{"formula": "SeP2O6F2", "sg": "P-3, No. 147", "xc": "r2SCAN+D3(BJ)", "calculated energy band gap [eV]": 4.12}
{"formula": "RbBrF2", "sg": "P63/mmc, No. 194", "case": "(0001) in-plane biaxial strain of -1%", "xc": "HSE06+BSE", "E_b^exc of the direct-exciton ground state [eV]": 3.631, "E_opt (first bright exciton) [eV]": 3.293}
{"formula": "VTlF3", "sg": "Pm-3m, No. 221", "xc": "GGA-PBEsol", "net magnetic moment μ [μB/atom]": 0.00}
{"formula": "Ba4PoTe3", "sg": "Pm-3m", "xc": "r²SCAN", "E_form [eV/atom]": -2.06}